Sc6Zn2ON (Fm-3m) by DFT (r2SCAN) => permittivity at 633 nm (ε1) 5.5, permittivity at 633 nm (ε2) 21